First-principles data

| crystal | case | method | remark | oxygen–oxygen bond length [angstrom] | maximum harmonic wavenumber ν̃_max of the defect atoms, host held fixed [cm^-1] | mean atoms-in-molecules (AIM) charge of that oxygen [e] |
|---|---|---|---|---|---|---|
| interstitial O in amorphous InGaZnO4 of low density (5.53 g/cm³) | charge 0, as a peroxide ion, with O bonded to Zn at 1.98 Å, In at 2.17 Å, and O bonded to Ga at 1.99 Å, Zn at 2.05 Å, In at 2.57 Å | DFT (r2SCAN) | a learned potential made the glass | 1.485 | 881 | -0.73 |
| interstitial O$_{2}$ in a-InGaZnO with In:Ga:Zn = 3:1:2 | charge -2, as a peroxide ion, with O bonded to In at 2.41 Å, In at 2.51 Å, In at 2.54 Å, and O bonded to Ga at 2.03 Å, Zn at 2.09 Å, In at 2.29 Å | DFT (r2SCAN) | a learned potential made the glass | 1.489 | 840 | -0.72 |